Calculated properties

DFT (r2SCAN) gives Ga replacing Al (6-fold site) in Al7 Ti6 [R-3m] (1 in every 28 substituted) an electronic DOS in a window of about ±0.4 eV centered on the Fermi energy of 0.577 states/eV per atom.
OFR2 gives a neutral Ag-on-Sc antisite in Sc2FeAg [P4/mmm] (32-atom cell) an electronic DOS in a window of about ±0.4 eV centered on the Fermi energy of 0.588 states/eV per atom.
DFT (PBEsol) predicts that Pd replacing Ni in As1 Ni1 Zn1 [F-43m] (1 in every 8 substituted) has an electronic DOS in a window of about ±0.4 eV centered on the Fermi energy of 0.394 states/eV per atom.
TM predicts that ScRh6Ga5 [C2/m] has an electronic DOS in a window of about ±0.4 eV centered on the Fermi energy of 0.373 states/eV per atom.
hybrid DFT (HSE06) predicts that a neutral Ni vacancy (5-fold site) in HfNi2Si2 [P4/nmm] (40-atom cell) has an electronic DOS in a window of about ±0.4 eV centered on the Fermi energy of 0.355 states/eV per atom.
hybrid DFT (HSE06) gives Sn replacing Ge (next to 2 Ge, 2 Ni and 4 Pd) in Ge4 Ni1 Pd3 [Pm] (1 in every 16 substituted) an electronic DOS in a window of about ±0.4 eV centered on the Fermi energy of 0.236 states/eV per atom.
r2SCAN+SOC predicts that a neutral Ru antisite on the Ta site in Ru5 Ta1 [C2/c] (simulation box of 36 atoms) has an electronic DOS in a window of about ±0.4 eV centered on the Fermi energy of 0.963 states/eV per atom.
r2SCAN+rVV10 predicts that Ga replacing Co in Co1 Mo1 Ru5 W1 [Amm2] (1 in every 4 substituted) has an electronic DOS in a window of about ±0.4 eV centered on the Fermi energy of 0.781 states/eV per atom.
r2SCAN+SOC predicts that a neutral Ge vacancy in BaZn2AlGe [I4mm] (25-atom cell) has an electronic DOS in a window of about ±0.4 eV centered on the Fermi energy of 0.328 states/eV per atom.
hybrid DFT (HSE06) predicts that Hf5TiTe6 [P-62m] has an electronic DOS in a window of about ±0.4 eV centered on the Fermi energy of 0.168 states/eV per atom and a TiTe–HfTe mixing energy (P-6m2 endmembers as reference) of 5.488 meV per atom.
DFT (r2SCAN) gives Rh replacing Ir in Fe1 Ir3 [Pm-3m] (1 in every 24 substituted) an electronic DOS in a window of about ±0.4 eV centered on the Fermi energy of 0.861 states/eV per atom, a spin polarization P close to the Fermi level of 22.83 %, a total magnetic moment per cell of 29.74 Bohr magnetons and a largest single-site spin moment (m<sub>max</sub>) of 3.284 Bohr magnetons.
r2SCAN+rVV10 gives Co replacing Fe in Fe1 O4 Ti1 [I-4m2] (1 in every 5 substituted) an electronic DOS in a window of about ±0.4 eV centered on the Fermi energy of 0.149 states/eV per atom, a spin polarization P close to the Fermi level of 62.97 %, a total magnetic moment per cell of 15 Bohr magnetons and a largest single-site spin moment (m<sub>max</sub>) of 3.194 Bohr magnetons.
revTPSS predicts that Ni3 Ru2 Si5 [Cmmm] has an electronic DOS in a window of about ±0.4 eV centered on the Fermi energy of 0.349 states/eV per atom.
hybrid DFT (HSE06) gives Cl substituting for O (3-fold site) in CaPt2AuO6 [C2/m] (1 in 18) (remark: doubtful: the average over energy may be far from the value at the Fermi level itself, and can even change the other way) an electronic DOS in a window of about ±0.4 eV centered on the Fermi energy of 0.116 states/eV per atom.
hybrid DFT (HSE06) predicts that Fe1 Ir4 P3 Y2 [C222] has an electronic DOS in a window of about ±0.4 eV centered on the Fermi energy of 0.220 states/eV per atom, a spin polarization P close to the Fermi level of -9.62 % and a largest single-site spin moment (m<sub>max</sub>) of 3.115 Bohr magnetons.
hybrid DFT (HSE06) gives C2 N2 Nb3 Ta1 [P-6m2] an electronic DOS in a window of about ±0.4 eV centered on the Fermi energy of 0.322 states/eV per atom.
WC predicts that Hf replacing Zr in C1 Cr1 N1 Zr1 [R3m] (25% Hf-doped) (remark: not the ground state) has an electronic DOS in a window of about ±0.4 eV centered on the Fermi energy of 0.456 states/eV per atom, a spin polarization P close to the Fermi level of 55.42 %, a total magnetic moment per cell of 9.655 Bohr magnetons and a largest single-site spin moment (m<sub>max</sub>) of 2.372 Bohr magnetons.
DFT (r2SCAN) predicts that a neutral Si vacancy (8-fold site) in Hf5 Si4 [P-31m] (simulation box of 54 atoms) has an electronic DOS in a window of about ±0.4 eV centered on the Fermi energy of 0.434 states/eV per atom.
DFT (r2SCAN) gives Mo1 Nb1 W6 [Cmmm] an electronic DOS in a window of about ±0.4 eV centered on the Fermi energy of 0.391 states/eV per atom.
hybrid DFT (HSE06) predicts that a neutral Ta antisite on the Cu site (next to 3 Cu, 8 Ni and 1 Ta) in Cu5 Ni6 Ta1 [P2/m] (simulation box of 24 atoms) has an electronic DOS in a window of about ±0.4 eV centered on the Fermi energy of 0.314 states/eV per atom.
DFT (PBEsol) predicts that a neutral Hf vacancy (12-fold site) in Hf5Se4 [I4/m] (27-atom cell) has an electronic DOS in a window of about ±0.4 eV centered on the Fermi energy of 0.513 states/eV per atom.
DFT (LDA) predicts that La substituting for U in UAu2Al2 [Cmme] (1 in 6) (remark: not the ground state) has an electronic DOS in a window of about ±0.4 eV centered on the Fermi energy of 1.613 states/eV per atom, a spin polarization P close to the Fermi level of 65.61 %, a total magnetic moment per cell of 11.41 Bohr magnetons and a largest single-site spin moment (m<sub>max</sub>) of 2.169 Bohr magnetons.
r2SCAN+SOC gives A15 Ta<sub>3</sub>Sn an electronic DOS in a window of about ±0.4 eV centered on the Fermi energy of 0.956 states/eV per atom.
BEEF-vdW gives Ga replacing In in In2 Ni9 Sc1 [C2/m] (1 in every 6 substituted) an electronic DOS in a window of about ±0.4 eV centered on the Fermi energy of 1.103 states/eV per atom, a spin polarization P close to the Fermi level of -20.99 %, a total magnetic moment per cell of 6.129 Bohr magnetons and a largest single-site spin moment (m<sub>max</sub>) of 0.278 Bohr magnetons.